crystal & symmetry & case & method & remark & result \\
\hline
exchange reaction CoCl$_2$(g) + SiH$_2$I$_2$(g) → CoClI(g) + SiH$_2$ClI(g) & - & - & transition-state theory with Eckart tunneling on PW6B95-D3(BJ)//ωB97X-D3(BJ) & not checked against measurements & log10 of the high-pressure-limit rate constant (cm³ molecule⁻¹ s⁻¹) at 100 °C -13.8; log10 of the high-pressure-limit rate constant (cm³ molecule⁻¹ s⁻¹) at 200 °C -13.8; log10 of the high-pressure-limit rate constant (cm³ molecule⁻¹ s⁻¹) at 300 °C -13.8; log10 of the high-pressure-limit rate constant (cm³ molecule⁻¹ s⁻¹) at 400 °C -13.8 \\
(100)-oriented NiO with a clean surface & - & etch step PF3(g) → F (on 1 Ni) + PF2 (on 1 O), which forms POF2, where the POF2 is held as an anion (PF3 breaking its P-F bond), 1.38 nm^2 surface supercell & HSE06-D3(BJ)//r²SCAN+rVV10 & not checked against measurements; no Hubbard U & activation barrier from an intermediate 1.04 eV; transition-state energy relative to the separated reactants 0.20 eV; reverse activation energy from an intermediate 0.56 eV; overall activation barrier (maximum energy increase from any state to a subsequent one) 1.04 eV \\
isolated Ru adatom at a close-packed step edge of Ag(100) & - & - & DFT-PBEsol & the adatom is metastable, as it's lower once it enters or rearranges the surface & energy change for attachment to the step from the lower terrace, relative to the terrace site -0.488 eV \\
monoclinic ZrO2 & P21/c & Sr on Zr's site next to a vacancy of O, in its lowest form at each charge & DFT-HSE06 & not checked against measurements & (-1/0) level relative to the valence band maximum 4.33 eV; pressure derivative of the (0/-1) level position above the valence-band maximum -3 meV/GPa; pressure coefficient of the (0/-1) transition level relative to the conduction band, as depth below the CBM -1 meV/GPa \\
ZrHfO$_4$ & Pc & C-Si pair (C$_{O}$–Si$_{Hf}$), polar orthorhombic phase, Hf and Zr in alternate (001) planes, charge -1, spin 1/2, on the O site with 2 Hf and 2 Zr at a mean 2.19 Å, about C1 symmetry, nucleus: Zr with 6 O at 2.04 to 2.28 Å and 1 C at 2.33 Å, 2.33 Å from the atom with the most spin & DFT-HSE06 & this charge is never the stable one & e²qQ/h (⁹¹Zr) -16.9 MHz; EFG asymmetry (V$_{xx}$ − V$_{yy}$)/V$_{zz}$ 0.86; integrated spin magnetization in the atom's Voronoi volume 0.054 electrons; integrated s spin density inside the atomic PAW sphere 0.007 electrons; PAW-sphere p spin population of the atom 0.003 electrons; integrated d spin density inside the atomic PAW sphere 0.032 electrons \\
polar o-Hf$_{0.5}$Zr$_{0.5}$O$_2$ co-doped on the cation sublattice with Y (6.25%) and P (6.25%) & - & σ = 0, Hf$_{14}$Zr$_{14}$Y$_2$P$_2$O$_{64}$ SQS (one configuration), monodomain, direction 1 = longest axis, direction 3 = +P defined from the fluorite structure & DFT-r2SCAN & not checked against measurements; functionals disagree widely & d33 piezoelectric coefficient 1.1 pm/V; substrate-clamped piezoelectric response d33,f along c -2.07 pm/V \\
Zn$_3$MgSe$_4$ & P$\bar{4}$3m & Hf at the Mg position, alloy with ordered site occupancies & r²SCAN with HSE06 band edges + a polaron self-interaction correction & such peaks were too low in GaN & luminescence peak if a centre of charge +1 captures a hole radiatively 1.48 eV \\
α-quartz GeO2 & P3121 & vacancy of Ge, net spin 0 μB at charge 0 and 1 μB at charge -1, in a metastable form at charge 0 & DFT-HSE06 & a lower electronic state was found; it has rearranged away from the named sites; one charge is never the lowest (negative U); from an extrapolated curve; such values missed their lab check & Franck–Condon relaxation energy in charge state -1 after a vertical transition from charge state 0 4.17 eV \\
α-cristobalite SiO2(101) with 4.9 single silanols per nm² & - & reaction O-H* + GeCl4 + MeNH2 → O-GeCl3* + MeNH2·HCl (first ligand exchange), 1.63 nm² cell & RPBE//r²SCAN+rVV10 & not checked against measurements & binding energy of both co-adsorbed molecules before reaction, negative if bound -0.12 eV; energy of reaction ΔE$_r$ (reactants and products both separated) 0.00 eV; reaction energy ΔE at the best site sampled, with reactants and products at infinite separation 0.06 eV; energy of the adsorbed products relative to the separated reactants, prior to desorption -0.31 eV; gaseous product desorption energy 0.32 eV \\
antiferrodistortive TiSrO$_3$ & - & Cr at the Ti position, charge 0, spin 1, about C1 symmetry, nucleus: O with 1 Cr at 1.81 Å, 1 Ti at 2.12 Å and 2 Sr at 2.63 to 2.67 Å, 1.81 Å from the atom with the most spin & r²SCAN on HSE06 geometries & some of the distortion may be the host's own; the sign means little, as η is near 1 & eQV_zz/h at the ¹⁷O nucleus 3.14 MHz \\
amorphous In-Zn oxide (In:Zn = 1:3) & - & O atom (bonded to 1 In and 3 Zn; to 2 In and 2 Zn without the defect; 3.70 Å from the defect) at an O vacancy holding one H (charge -1; as H on metal; the missing O was bonded to 1 In and 3 Zn; nearest metals Zn at 1.9 Å, Zn at 2.1 Å, Zn at 2.1 Å, In at 2.2 Å and Zn at 3.1 Å) & DFT-r2SCAN & not checked against measurements; a learned potential made the glass; it may ionize in a larger cell; metals trap two of the electrons, and in HSE06 such forms are almost never as stable as charge +1; without the cell's charged background, about 0.2 eV higher per unit of positive charge; with the core hole its sign may differ & O 1s BE shift (initial state only) vs. mean O BE of the defect-free film -0.13 eV; O 1s binding energy shift in the initial-state approximation, relative to the same atom without the defect -0.20 eV \\
Ti2AlN & P63/mmc & Cl migration by the interstitial mechanism, at the highest saddle for diffusion within the (001) plane, Cl next to 3 Al and 3 Ti and 1 N & DFT-r2SCAN & - & nearest Cl–Al separation 2.28 angstrom; nearest Cl–Ti separation 2.34 angstrom; nearest Cl–N separation 2.80 angstrom; distance from Cl to the nearest ideal Al lattice site 1.79 angstrom; Cl hop length 2.98 angstrom \\
3L MoSe$_2$ (AbA/BcB/AbA) & - & stacking notation starts at the bottom, capitals mark anions & optB86b-vdW & not checked against measurements; sensitive to the choice of valence shells & areal binding energy per interlayer interface 24.95 meV/Å² \\
hydroxylated monoclinic HfO$_2$($\bar{1}$11) slab carrying 2.3 bridging and 2.3 terminal OH groups per square nanometer & - & band of the O-H stretch of hydrogen-bonded OH bonded to two Hf (2 modes per cell) at the reacting site before the step O-H* + SiH3(NSi2H6) → O-SiH3* + disilazane, supercell cross-section 1.3 nm² & rev-vdW-DF2 & not checked against measurements & IR intensity per cell with the field normal to the surface 74 km/mol \\
aqueous Ge-Si oxidation by CH3CO3H (SiGe cluster model: Ge(OH)F$_2$-SiH$_3$) & - & 3 additional explicit waters, etchant concentration 1 mol L⁻¹, via a stepwise oxidation mechanism, not the lowest route located & ωB97M-V/C-PCM//B3LYP-D4 & this method missed its lab check; rough, as a constrained structure stands in for a saddle; ωB97M-V's barriers for Ge and SiGe are far above those from measured etch rates & free energy of activation ΔG$_{act}$ (25 °C, max. rise from reactants or any prior minimum) 64.2 kJ mol⁻¹ \\
the reaction SiH3N(C(CH3)(NCH(CH3)2))(CH(CH3)2)* → SiH2N(C(CH3)(NCH(CH3)2))(CH(CH3)2)* + H* on Cu(111) & - & - & r²SCAN+rVV10//rev-vdW-DF2 & the same calculation in rev-vdW-DF2 missed its lab check & transition-state energy referenced to the vapour-phase reactant -1.50 eV \\
alpha-Al2O3 & R-3c & N on O's site next to Y on Al's site, charge 0, spin 1/2, about C1 symmetry, nucleus: Y with 5 O at 2.06 to 2.28 Å and 1 N at 2.31 Å, part of the defect, 2.31 Å from the atom with the most spin & PBEsol on HSE06 geometries & the isotropic part lacks core polarization & ⁸⁹Y Fermi contact coupling a$_{iso}$ -25.3 MHz; ⁸⁹Y uniaxial hyperfine constant (A∥ − a$_{iso}$)/2 -7.71 MHz \\
amorphous multicomponent oxide with In, Ga and Zn cations in a mole ratio of 2:1:3 & - & O atom (bonded to 4 Zn; 3.35 Å from the defect) at interstitial H (charge +1; as a hydroxyl; nearest metals Ga at 2.4 Å, In at 2.5 Å, Zn at 2.6 Å, Zn at 2.7 Å and In at 3.2 Å) & DFT-r2SCAN & such values missed their lab check; a learned potential made the glass; includes a lasting rearrangement of the glass & ¹⁷O NMR quadrupolar coupling parameter C_Q 1.54 MHz; electric-field-gradient (EFG) asymmetry η 0.55 \\
WSi$_2$ & - & [3$\bar{3}$1] step on the (110) surface, C11b structure, no reconstruction, single-height steps on vicinal (5 4 $\bar{3}$) with 10.2 Å wide terraces & RPBE on rescaled PBEsol geometries & rough, as it depends on the slab's thickness; such dipoles came out smaller than the few measured ones & electric dipole moment of one repeat length of step (positive for work function change ΔΦ < 0) -0.014 D \\
GaSb & - & Br at the Sb position & DFT-HSE06 & - & nearest-neighbor Br-Ga distance (charge state +2) 2.79 angstrom; Br dopant offset from the lattice site at q = +2 0.09 angstrom; nearest-neighbor Br-Ga distance (charge state +1) 2.74 angstrom; Br dopant offset from the lattice site at q = +1 0.10 angstrom; nearest-neighbor Br-Ga distance (charge state 0) 2.71 angstrom; Br dopant offset from the lattice site at q = 0 0.03 angstrom \\
amorphous multicomponent oxide with In, Ga and Zn cations in a mole ratio of 4:1:1 & - & O atom (bonded to 4 In; 3.01 Å from the defect) (the higher in coupling of 2 such) at an O vacancy with one H 2.9 Å away (charge -1; as H on metal; the missing O was bonded to 3 In and 1 Zn; the metals nearest to the vacant site are In at 1.9 Å, In at 2.1 Å, Zn at 2.2 Å, In at 2.2 Å and In at 3.6 Å) & LAK on r²SCAN geometries & such values missed their lab check; a learned potential made the glass; it may ionize in a larger cell; metals trap two of the electrons, and in HSE06 such forms are almost never as stable as charge +1; the sign means little, as η is near 1 & ¹⁷O NMR quadrupolar coupling parameter C_Q -1.78 MHz \\
clean (110)-oriented GaAs surface & - & Co atom (bonded to 7 C, and to Ga of the surface) of intact adsorbed CoCp(CO)2, surface concentration Γ = 0.74 nm⁻² & r²SCAN ΔSCF on r²SCAN+rVV10 geometries & not checked against measurements; less sure, as electrons probably drifted into a level that the hole pulls down; less sure for a transition metal in a compound & Co 2p3/2 chemical shift referenced to Co bonded to 7 C in gaseous cyclopentadienylcobalt dicarbonyl -0.51 eV; final-state (screening) part of the Co 2p3/2 shift (relative to Co bonded to 7 C in gaseous CoCp(CO)2) -2.22 eV \\
SiO2 on Si0.5Ge0.5(001) strained to Si & - & Si dangling bond (backed by two Si and one Ge, a centre of the Pb family) with added F near the interface, 0.9 Å into the Si0.5Ge0.5 from interface 1 & DFT-HSE06 & one site in one model & integrated spin density in charge state 0 0.00 μ_B; length of the shortest bond formed by the F atom, with Si, charge state 0 1.612 angstrom; Q(F) from IAO analysis, charge state 0 -0.54 e \\
amorphous Ga-Zn-O with Ga:Zn = 1:5 & - & O atom (bonded to 4 Zn; 3.38 Å from the defect) at an O vacancy (charge 0; the missing O was bonded to 1 Ga and 3 Zn; nearest metals Zn at 1.4 Å, Zn at 1.8 Å, Zn at 1.9 Å, Ga at 3.0 Å and Zn at 3.4 Å) & HSE06 on r²SCAN geometries & such values missed their lab check; a learned potential made the glass; includes a lasting rearrangement of the glass & ¹⁷O NMR quadrupolar coupling parameter C_Q -1.79 MHz \\
amorphous In-Zn oxide (In:Zn = 5:1) & - & O atom (neighbours In at 2.01 Å (which has 5 O), In at 2.02 Å (6 O), In at 2.08 Å (6 O); 2.73 Å from the defect) at interstitial H (charge -1; as H on metal; nearest metals In at 1.9 Å, In at 1.9 Å, In at 3.1 Å, In at 3.3 Å and Zn at 3.4 Å) & HSE06 ΔSCF on r²SCAN geometries & not checked against measurements; a learned potential made the glass; usually not the lowest form at this charge; without the cell's charged background, about 0.2 eV higher per unit of positive charge & O 1s core-level shift (CLS) from the mean O binding energy in the pristine film -0.66 eV \\
amorphous InGaZnO4 of low density (5.53 g/cm³) & - & O atom (neighbours Ga at 1.85 Å (which has 4 O), Ga at 1.89 Å (4 O), Zn at 2.03 Å (4 O); 2.53 Å from the defect) at an O vacancy (charge +2; the missing O was bonded to 1 In, 1 Ga and 1 Zn; nearest metals Zn at 2.4 Å, In at 2.5 Å, Ga at 2.7 Å, Zn at 3.0 Å and In at 3.2 Å), 1 eV broadening, energy scale calibrated to ZnO's measured peak & r²SCAN with half a core hole & not checked against measurements; a learned potential made the glass & O K-edge XANES peak cross-section (only peak) 1.54 Mb \\
anatase cell of 16 TiO$_2$ units with 1 Al and 1 V occupying Ti positions & - & lowest-energy arrangement found, σ = 0, space group Pm, anatase reference axes with a ≤ b, monodomain at 0 K, constant strain & r²SCAN+rVV10 with PBEsol's Born charges and ε∞ & this method missed its lab check; the cell is polar, so this may be a frozen ferroelectric's response & mean static dielectric constant ε$_0$ 55.6; static relative permittivity along the a axis 88.5; static κ along the b axis 48.1; static k value in the c direction 30.1 \\
buckled-dimer Si$_{0.5}$Ge$_{0.5}$(100)p(2×2) surface without adsorbates & - & surface Ge atom (bonded to 2 Ge and Si, and to C of the adsorbate; 0.4 Å below the adsorbate-free surface's top heavy atom) beside reacted InMe3 (split into CH3In (on Ge and Si), CH3 (on Ge) and CH3 (on Si)), surface concentration Γ = 0.82 nm⁻² & HSE06 ΔSCF on r²SCAN+rVV10 geometries & its lab check passed, but had no case like this; one random arrangement of the alloy; a 3p hole stands in for the 3d one; other products may be lower & Ge 3d5/2 binding energy (referenced to the vacuum level of the adsorbate-free surface, calibrated to one measured line) 34.18 eV; XPS chemical shift of Ge 3d5/2 from the substrate component 0.25 eV \\
amorphous In-Zn-O with In:Zn = 1:2 & - & H atom (of a hydroxyl; nearest O at 0.969 and 2.38 Å; its O has Zn at 1.97 Å (which has 4 O), Zn at 2.02 Å (4 O), Zn at 2.14 Å (4 O)) at interstitial H (charge -1; as a hydroxyl; nearest metals Zn at 2.5 Å, Zn at 2.6 Å, Zn at 2.7 Å, Zn at 2.8 Å and Zn at 2.9 Å) & DFT-r2SCAN & such values missed their lab check, which had only other elements; a learned potential made the glass; it may ionize in a larger cell; metals trap two of the electrons, and in HSE06 such forms are almost never as stable as charge +1; includes a lasting rearrangement of the glass & ²H quadrupole coupling constant C_Q 0.289 MHz; electric-field-gradient (EFG) asymmetry η 0.04 \\
amorphous multicomponent oxide with In, Ga and Zn cations in a mole ratio of 3:1:1 & - & In atom (neighbours O at 2.06, 2.07, 2.12, 2.12 and 2.40 Å; nearest metal Ga at 3.17 Å; 3.98 Å from the defect) at an O vacancy with one H 2.4 Å away (charge 0; as H on metal; the missing O was bonded to 3 In and 1 Ga; the metals nearest to the vacant site are Ga at 1.6 Å, In at 2.3 Å, In at 2.5 Å, In at 3.6 Å and Ga at 3.8 Å) & LAK on r²SCAN geometries & not checked against measurements; a learned potential made the glass; it may ionize in a larger cell; the isotropic part lacks core polarization; this form is never the stable one in HSE06 & isotropic hyperfine parameter a for In-115 114 MHz; principal value of A(¹¹⁵In) with the smallest magnitude 111 MHz; principal ¹¹⁵In hyperfine coupling constant of intermediate magnitude 111 MHz; largest-magnitude principal value of the ¹¹⁵In hyperfine tensor 121 MHz \\
the aqueous oxidation of the Si-Si bond of Si(SiH3)(OH)2-SiH3 (a cluster model of silicon) by Br2 & - & 3 further explicit waters, etchant at 1 mol/L, one-step oxidation & r²SCAN-D4/SMD//B3LYP-D4 & this method missed its lab check & Gibbs free energy of association of the separated reactants into the reactant complex at 25 °C 17.8 kJ mol⁻¹; Gibbs energy of the transition state relative to the separated reactants (2 Si-Br bonds form, Si-Si breaks and Br-Br breaks, 25 °C) 32.7 kJ mol⁻¹; G$_{rel}$ of the product complex (25 °C, reference: infinitely separated reactants) -327.5 kJ mol⁻¹ \\
2×1-reconstructed Si(100) surface with each dimer atom capped by a single hydrogen atom & - & reaction Si-H* + Mg(EtCp)2 → Si-Mg(EtCp)* + EtCpH (ligand exchange on a hydrogen-ended surface), slab area 1.18 nm² per cell & r²SCAN+rVV10 & - & TS bond length of the new H-C bond 1.45 angstrom; TS bond length of the new Mg-Si bond 3.00 angstrom; saddle-point distance R(Si···H) of the bond broken in the reaction 1.78 angstrom; Mg-C distance at the transition state (a bond that the reaction breaks, shortest of 5) 2.33 Å; Mg-C distance at the transition state (a bond that the reaction breaks, longest of 5) 3.12 Å; lower limit for the imaginary reaction-coordinate frequency of the activated complex 837 cm^-1 \\